BiN9 (space group P-1), O_N center (site 1 of 9), 1 of 36 replaced | PBEsol+D3(BJ) (remark: doubtful: it includes the strain energy of another functional's geometry) | substitution energy E_sub: -0.36 eV
SrTiIr (space group P4/nmm), (100) surface, 6.4 Å film | PBEsol+DMFT | largest local d moment surviving at long times in the paramagnet: 0.440 μB | highest instantaneous on-site magnetic moment of the d electrons: 1.646 μB | quasiparticle mass renormalization: 1.215
Si2SeS (space group C2) | HSE06 | calculated bandgap energy: 0.68 eV
AgSbHF5 (space group I4mm) | r2SCAN (remark: doubtful) | calculated bandgap energy: 2.21 eV
SnPb4S5(100) (space group I4/m), 9.3-Å-thick slab | r2SCAN (remark: doubtful: the cells may differ in a second way, such as a distortion that only some of them made, so their differences needn't come from the stated change) | IP: 4.67 eV
Hf2SrN3 (space group C2/m) | r2SCAN | unit-cell parameter a: 5.681 Å | length of lattice vector b: 11.12 Å | lattice constant c: 3.566 Å
Al3P2Sb(100) (space group Imm2), 12.1-Å-thick slab | r2SCAN | calculated bandgap energy: 1.36 eV
ZrNH(110) (space group F-43m), 8.8-Å-thick slab | HSE06 | CBM depth below vacuum: 2.60 eV
BiNiLa (space group F-43m), neutral Ni_Bi center, supercell of 24 atoms | r2SCAN | average outward breathing displacement of the defect's nearest neighbours: 0.126 Å | maximum host-atom displacement Δr_max: 0.126 Å
Ba3W2O9 (space group R-3c), Lu substituting for Ba, 1 in 6 | SOGGA | net spin magnetisation per cell: 0.997 μB | maximum site-projected spin moment: 0.291 μB
Al5P2AsSb2 (space group R3m), (11-20) surface, 8.2 Å film | LDA | CBM depth below vacuum: 4.36 eV
Ga4W (space group Im-3m), neutral W_Ga center, W-rich environment, 25 atoms per supercell | TM (remark: doubtful: it includes the strain energy of another functional's geometry) | defect formation energy: 4.61 eV
ZnLiRbO2(100) (space group C2/m), 14.3-Å-thick slab | PBEsol | CBM depth below vacuum: 1.19 eV
SrCuGa2Al (space group I-4m2), (100) surface, 6.3 Å film | MS-B86bl (remark: doubtful: it includes the strain energy of another functional's geometry) | surface energy per unit area: 0.94 J/m^2
AuCu2In (space group I-4m2), neutral In-on-Au antisite, 36-atom cell | HSE06 | electronic density of states near the Fermi level (within about 0.4 eV): 0.205 states/eV per atom
Ge3Si3C8 (space group R3m) | PET-OMAD-S (machine-learned potential) | formation energy: 0.32 eV atom⁻¹
Rb2ZrCl2I4 (space group C2/m) | r2SCAN+rVV10 | calculated bandgap energy: 2.23 eV
Hf6PdCu (space group C2/m), Cd substituting for Cu, 1 in 4 | r2SCAN | substitution energy E_sub: 0.40 eV
Ag2La4O (space group I4/mmm) | PBEsol | cell volume per atom: 26.4 Å³/atom
Ga2Pt7Ba3(100) (space group C2/m), 9.2-Å-thick slab | PBEsol | surface energy per unit area: 1.14 J/m^2
Pb2SeO4F2 (space group C2/c), P_O center (site 1 of 2), 1 of 16 replaced | r2SCAN | net spin magnetisation per cell: 1 μB | maximum site-projected spin moment: 0.446 μB
CuCsSe (space group Cmcm) | r2SCAN | cell volume per atom: 36.8 Å³/atom
TiAg2K2Se4 (space group C222), neutral Ti_Ag center (site 2 of 2), supercell of 36 atoms | DD-RSH-CAM (remark: doubtful) | calculated max. energy gap near EF: 3.020 eV | calculated E_LUMO − E_HOMO: 3.020 eV | net spin magnetisation per cell: 1 μB | maximum site-projected spin moment: 0.810 μB
Al2GaMn(100) (space group I4/mmm), 5.6-Å-thick slab | r2SCAN | surface energy per unit area: 1.34 J/m^2
ScMgNO (space group P4/mmm), neutral V_O center, supercell of 32 atoms | r2SCAN | average outward breathing displacement of the defect's nearest neighbours: 0.024 Å | maximum host-atom displacement Δr_max: 0.048 Å
Al11RhCa (space group P-1), neutral V_Al center (next to 12 Al, 1 Ca and 1 Rh), supercell of 26 atoms | r2SCAN | average outward breathing displacement of the defect's nearest neighbours: -0.021 Å | maximum host-atom displacement Δr_max: 0.173 Å
Pb4S2SeTe (space group R-3m), (10-10) surface, 6.2 Å film | AM05 | CBM depth below vacuum: 4.03 eV
Ga4In4SSe7 (space group Cm), Sn_Ga center (site 1 of 4), 1 of 8 replaced | HSE06+D3(BJ) (remark: doubtful) | calculated max. energy gap near EF: 0.665 eV | net spin magnetisation per cell: 0.000 μB | maximum site-projected spin moment: 0.001 μB
Ni7Fe2(0001) (space group P-31m), 12.0-Å-thick slab | PBEsol | magnetic moment: 1.10 μB per atom
InPd2Gd2(100) (space group P4/mbm), 3.8-Å-thick slab | PBEsol | magnetic moment: 2.80 μB per atom
GeSb3Se6 (space group P1), In_Sb center (site 2 of 3), 1 of 9 replaced | rVV10 (remark: doubtful: the cells may differ in a second way, such as a distortion that only some of them made, so their differences needn't come from the stated change) | substitution energy E_sub: -0.60 eV
InCdLiSe3(010) (space group Cm), 8.4-Å-thick slab | PBEsol | CBM depth below vacuum: 4.15 eV